{"compound": "fluorinated monoclinic HfO₂(001) surface with 7.6 bridging F atoms per nm²", "system": "surface Hf atom (bonded to 4 O and 2 F, and to Cl of the adsorbate; 1.1 Å below the adsorbate-free surface's top heavy atom) beside intact adsorbed Cl2, coverage 0.95 per nm²", "method": "r²SCAN ΔSCF on r²SCAN+rVV10 geometries", "remark": "its lab check passed, but had no case like this; one of several forms of this termination; the surface is metastable, as it has a lower form; less sure for a transition metal in a compound", "Hf 4f7/2 core-level shift with respect to the substrate line [eV]": 0.14, "Hf 4f7/2 BE shift from the substrate line (initial-state part only) [eV]": -0.08, "final-state component of the Hf 4f7/2 CLS (referenced to the substrate line) [eV]": 0.22}
{"compound": "GaN(10-10), with one NH2 on each top Ga and one H on each top N", "system": "Hf atom (in C6H18HfN3; bonded to 3 N, and to 2 N of the surface) of the adsorbed product of the step N-H* + Hf(NMe2)4 → N-Hf(NMe2)3* + HNMe2, coverage 1.01 per nm²", "method": "PBEsol ΔSCF on r²SCAN+rVV10 geometries", "remark": "not checked against measurements; the product may have lower forms; less sure for a transition metal in a compound", "XPS chemical shift of Hf 4f7/2 with respect to Hf bonded to 4 N in TDMAHf vapor [eV]": -1.21}
{"compound": "AlN(0001) with a 3:4 ratio of adsorbed F to top-layer Al", "system": "Hf atom (bonded to 4 N, and to 2 F of the surface) of intact adsorbed Hf(NMe2)4, coverage 1.00 per nm²", "method": "r²SCAN ΔSCF on r²SCAN+rVV10 geometries", "remark": "not checked against measurements; the slab has an unscreened polarization field; partly dissociated, with a bond stretched by over 18%; a bond of the surface opens; less sure for a transition metal in a compound", "XPS chemical shift of Hf 4f7/2 with respect to Hf bonded to 4 N in TDMAHf vapor [eV]": 2.02, "initial-state component of the Hf 4f7/2 CLS relative to Hf bonded to 4 N in gaseous TDMAH [eV]": 2.89, "final-state part of the Hf 4f7/2 CLS vs. Hf bonded to 4 N in gas-phase TDMAH [eV]": -0.87}
{"compound": "a-Al₂O₃ (7.2 OH/nm²)", "system": "Hf atom (bonded to O and 11 C, and to O of the surface) of intact adsorbed Hf(MeCp)2Me(OMe), coverage 0.45 per nm²", "method": "r²SCAN ΔSCF on r²SCAN+rVV10 geometries", "remark": "not checked against measurements; one small patch, and a learned potential made the glass; the surface is metastable, as it has a lower form; a bond of the surface opens; less sure for a transition metal in a compound", "core-level Hf 4f7/2 binding-energy shift (relative to Hf bonded to O and 11 C in gaseous Hf(MeCp)2Me(OMe)) [eV]": -0.06, "initial-state part of the Hf 4f7/2 shift (relative to Hf bonded to O and 11 C in gaseous Hf(MeCp)2Me(OMe)) [eV]": 0.65, "final-state (screening) part of the Hf 4f7/2 shift (relative to Hf bonded to O and 11 C in gaseous Hf(MeCp)2Me(OMe)) [eV]": -0.71}
{"compound": "monoclinic ZrO₂(1̄11) hydroxylated to 4.5 bridged OH groups/nm²", "system": "Hf atom (bonded to 4 N, and to 2 O of the surface) of intact adsorbed Hf(NMe2)4, coverage 0.75 per nm²", "method": "PBEsol ΔSCF on r²SCAN+rVV10 geometries", "remark": "not checked against measurements; a bond of the surface opens; less sure for a transition metal in a compound", "XPS chemical shift of Hf 4f7/2 with respect to Hf bonded to 4 N in TDMAHf vapor [eV]": 0.22}
{"compound": "bare Ta(110) slab", "system": "Hf atom (bonded to 4 Cl, and to 2 Ta of the surface) of intact adsorbed HfCl4, coverage 0.81 per nm²", "method": "r²SCAN ΔSCF on r²SCAN+rVV10 geometries", "remark": "not checked against measurements; partly dissociated, with a bond stretched by over 18%; less sure for a transition metal in a compound", "E_B(Hf 4f7/2) + Φ(adsorbate-free surface) − E_B(Hf 4f7/2 of Hf bonded to 4 Cl in gas-phase HfCl₄) [eV]": -4.31, "Hf 4f7/2 binding-energy shift excluding final-state relaxation, with the pre-adsorption surface work function added (reference: Hf bonded to 4 Cl in gas-phase HfCl₄) [eV]": -0.76, "final-state (FS) term of the Hf 4f7/2 CLS (ref. Hf bound to 4 Cl in HfCl₄ gas, adsorbate-free surface WF added) [eV]": -3.55}
{"compound": "hydroxylated bixbyite In₂O₃(111) substrate with 3.4 × 10¹⁴ bridging OH groups/cm²", "system": "Hf atom (in C8H25HfN4; bonded to 4 N, and to 2 O of the surface) of reacted Hf(NMe2)4 (turned into C8H25HfN4 (with H from the slab, on In and O)), coverage 0.56 per nm²", "method": "HSE06 ΔSCF on r²SCAN+rVV10 geometries", "remark": "not checked against measurements; other products may be lower; less sure for a transition metal in a compound", "XPS chemical shift of Hf 4f7/2 with respect to Hf bonded to 4 N in TDMAHf vapor [eV]": -0.18}
{"compound": "clean β-Si₃N₄(0001) surface", "system": "Hf atom (in C11H22HfN3; bonded to 3 N and 5 C, and to N of the surface) of reacted HfCp(NMe2)3 (split into C11H22HfN3 (on N and Si) and H (on N)), coverage 0.67 per nm²", "method": "PBEsol ΔSCF on r²SCAN+rVV10 geometries", "remark": "not checked against measurements; the surface is metastable, as it has a lower form; other products may be lower; less sure for a transition metal in a compound", "Hf 4f7/2 core-level shift relative to Hf bonded to 3 N and 5 C in gas-phase HfCp(NMe2)3 [eV]": 1.67}